crystal, system, method, remark, quadrupole coupling C_Q of ⁶⁷Zn [MHz]
InGaZnO4 in a low-density amorphous state at 4.75 g/cm³, "Zn atom (bonded to 4 O at 1.90 to 2.03 Å), defect-free, quenched sample 3", LAK on r²SCAN geometries, such values missed their lab check; a learned potential made the glass, -25.0